Calculated properties

A sheet of SnPtSe4 in C2/m (1 layer) was studied in LDA, where its ionization energy equals 5.61 eV.
The (010) surface of HfZrO4 in P21/m (5.4 Å film) was studied in HSE06@PBE, where its ionization energy equals 7.77 eV.
Within PBEsol, YAl3N4(100) surface in C2/m (film 19.8 angstroms in thickness) is found to have an ionization energy of 3.69 eV.
A two-dimensional (2D) nanosheet of PdTa2N3Br3 in Cm (1 monolayer) was studied in PBE0@PBE (remark: doubtful), where its ionization energy equals 7.16 eV.
Within PBEsol, a (11-20)-oriented surface of Cs2O (cesium oxide) in R-3m (film 10.6 angstroms in thickness) is found to have an ionization energy of 2.14 eV.
Within PBEsol, a (100) film of HfO2 (about 10 Å thick, with S for the outermost O) is found to have an ionization energy of 6.62 eV.
Within HSE06@PBE, wurtzite cadmium telluride(10-10) surface (film 12.1 angstroms in thickness) is found to have an ionization energy of 5.73 eV. Measurements on CdTe (F-43m) find an ionisation energy of 5.7 eV.
Within HSE06, a (100)-oriented surface of HfTiO4 (hafnium titanate) in C2/m (film 12.1 angstroms in thickness) is found to have an ionization energy of 8.45 eV.
Within PBE, the (010) surface of Ag2GeS3 in Cmc21 (10.4 Å film) is found to have an ionization energy of 5.61 eV.
zinc blende SnGe(110) surface (H-terminated 11.0 Å slab) was studied in PBE, where its ionization energy equals 4.48 eV.
The (110) surface of α-Sn in Fd-3m (4.6 Å film, hydrogen-capped) was studied in PBEsol, where its ionization energy equals 4.89 eV.
Within PBEsol+D3(BJ), Mg4ZnO5(001) surface in Immm (film 7.4 angstroms in thickness) is found to have an ionization energy of 4.23 eV.